Simulation summary

* KGdGeSe4 (P2_1), Gd-155 Moessbauer spectrometry: r²SCAN+rVV10 isomer shift δ at the Gd site referred to a source embedded in SmPd3 0.57 mm/s, signed quadrupole coupling constant (QCC) of Gd -3.17 mm/s, Vzz at the Gd nucleus -7.20 ×10²¹ V/m², asymmetry parameter of the electric field gradient at Gd 0.48
* Tl2AgUS4 (P2/m): r²SCAN+rVV10 U magnetic moment 1.20 μ_B